compound	symmetry	system	experiment	theory	remark	result
ZrAu$_2$Al	P6$_3$/mmc, #194	(10$\bar{1}$0) face, 7.6 Å thick	-	EAM (force field)	-	surface energy σ 1.21 J/m²
cobalt monoboride	Pnma, #62	(110) face, 7.8 Å thick	-	PBEsol	-	surface energy σ 3.18 J/m²
CoCuAl	P2$_1$/m, #11	(100) face, 3.8 Å thick	-	PBEsol	-	net spin moment 0.47 Bohr magnetons per atom
Au5Ag4Zn4	P-1	neutral Au-on-Ag antisite, 26-atom cell, from the pure elements	-	LDA	doubtful: it includes the strain energy of another functional's geometry	E$_{form}$ -0.18 eV
TiMoSe$_2$Te$_2$	P3m1, #156	substitutional P impurity at the Se site (PSe) (site 4 of 4), 1/12 substitution	-	rev-vdW-DF2	-	density of states within about 0.4 eV of the Fermi energy 0.558 states/eV per atom
Ba$_2$Rh	P$\bar{3}$m1, #164	(11$\bar{2}$0) face, 6.6 Å thick	-	r2SCAN	-	surface energy σ 0.39 J/m²
A15 Ti$_3$Ir	-	substitutional Re impurity at the Ir site (ReIr), 1/8 substitution	-	r2SCAN	-	energy of substitution 1.88 eV
Pt$_3$Au	Pmmm, #47	(110) face, 11.4 Å thick	-	PBEsol	-	density of states within about 0.2 eV of the Fermi energy 1.606 states/eV per atom
RuCoSi$_2$	P2$_1$, #4	(100) face, 9.1 Å thick	-	PBEsol	-	surface energy σ 2.69 J/m²
ordered InP$_{0.625}$As$_{0.375}$	P3m1, #156	neutral In self-interstitial (In$_\text{i}$), 48-atom supercell, referenced to the pure elements	-	PBEsol	doubtful	E$_{form}$ 2.02 eV
Sc$_5$PBi$_2$As$_2$	Imm2, #44	-	-	PET-OMat-S (machine-learned potential)	-	average volume per atom 22.9 Å³ per atom
Ag5Cu	Amm2	-	-	AM05	-	density of states within about 0.4 eV of the Fermi energy 0.282 states/eV per atom
Mg$_2$Pb$_5$S$_5$Se$_2$	Cm, #8	neutral Se vacancy defect (VSe) (next to 6 Mg), 42-atom supercell, referenced to the pure elements	-	PET-OMat-S (machine-learned potential)	-	E$_{form}$ 2.25 eV
W2FeLiO8	C2/c	titanium atom occupying an iron lattice site (TiFe), site fraction 1/4	-	r²SCAN+rVV10	not the ground state	calculated width of the largest electronic gap close to E$_F$ 1.625 eV; calculated E$_{gap}$ (HOMO-LUMO) 0.000 eV
NiAs-type PtSn	P6$_3$/mmc, #194	-	-	optB88-vdW	-	density of states within about 0.4 eV of the Fermi energy 0.378 states/eV per atom
ScMnRuSi$_2$	I$\bar{4}$m2, #119	(100) face, 3.9 Å thick	-	r2SCAN	-	surface energy σ 1.95 J/m²
VPO$_4$F	P$\bar{1}$, #2	neutral P on the vanadium site (P$_\text{V}$) (site 2 of 2), calculated in a cell of 28 atoms	-	HSE06	doubtful	calculated width of the largest electronic gap close to E$_F$ 1.524 eV
cobalt phosphosulfide	Pmn2$_1$, #31	(010) face, 4.4 Å thick	-	r²SCAN+rVV10	-	surface energy σ 1.86 J/m²
NbVSi	Pnma	(001) surface, 11.8 Å film	-	PET-OMat-S (machine-learned potential)	-	surface energy σ 2.66 J/m²
AgCu$_3$	P4/mmm, #123	(110) face, 3.8 Å thick	-	r2SCAN	-	mean NN distance 2.452 angstrom; slab thickness between the outermost nuclei 2.095 angstrom; minimum interatomic distance 2.371 angstrom
LaAuOS	Cmme, #67	neutral O vacancy defect (VO), calculated in a cell of 32 atoms	-	HSE06	doubtful	net magnetic moment of the simulation cell (spin only) 0.000 μB
Pd5AuIn3	P63/mcm	Li substituting for Pd (14-fold site), 1 in 20	-	r2SCAN	-	density of states within about 0.4 eV of the Fermi energy 0.343 states/eV per atom
La$_2$BiSbTe$_2$	P$\bar{4}$m2, #115	neutral Bi on the Te site (BiTe), 24-atom supercell, referenced to the pure elements	-	r2SCAN	-	E$_{form}$ 2.18 eV
Fe$_2$MnSnN	P4/mmm, #123	substitutional Ga impurity at the Sn site (GaSn), 25% Ga doping	-	PBEsol	doubtful: a reported test of magnetic order or of stability may not show what is said of it	net magnetic moment of the simulation cell (spin only) 10.98 μB; largest on-site spin moment 1.124 μB
ordered Ge$_{1.5}$Si$_{1.5}$N$_4$	Cc, #9	-	-	LDA	-	formation energy from the elements -0.97 eV atom⁻¹
Co3Al	Fm-3m	Fe substituting for Co (next to 4 Al and 4 Co), 1 in 24	-	SOGGA	doubtful: it includes the strain energy of another functional's geometry	energy of substitution 0.11 eV
chalcopyrite silver aluminum telluride	-	substitutional Rh impurity at the Al site (RhAl), 1/8 substitution	undoped AgAlTe2 (chalcopyrite, I-42d): band gap = 2.35 eV	PBEsol	doubtful: the cell isn't fully relaxed	calculated width of the largest electronic gap close to E$_F$ 0.367 eV; calculated E$_{gap}$ (HOMO-LUMO) 0.000 eV
Mg2AgAlSe4	I-42m	-	-	PBEsol	-	elastic tensor component C$_{33}$ 63.93 GPa; elastic tensor component C$_{44}$ 22.13 GPa; VRH Poisson's ratio 0.363; longitudinal sound speed in the polycrystalline material 4.276 km/s; aggregate shear-wave velocity V$_S$ 1.981 km/s; θ$_D$ from the mean sound velocity 226.9 K
Cd$_2$AgInS$_4$	Cm, #8	-	-	r2SCAN	-	Hill-averaged shear modulus G$_H$ 15.65 GPa; E$_{Hill}$ 43.03 GPa; VRH Poisson's ratio 0.375; longitudinal sound speed in the polycrystalline material 4.053 km/s; aggregate shear-wave velocity V$_S$ 1.811 km/s; θ$_D$ from the mean sound velocity 207.9 K
BaAgSn	P4/nmm	(100) surface, 9.7 Å film	-	BEEF-vdW	-	E$_{vac}$ − E$_F$ 3.22 eV
ordered Sn$_{0.25}$Ge$_{0.75}$	R3m, #160	neutral Ge vacancy defect (VGe) (site 4 of 6), calculated in a cell of 32 atoms	-	r2SCAN	-	density of states within about 0.4 eV of the Fermi energy 0.168 states/eV per atom
Zr$_6$IrTe$_2$	P31m, #157	-	-	PBEsol	-	density of states within about 0.4 eV of the Fermi energy 0.705 states/eV per atom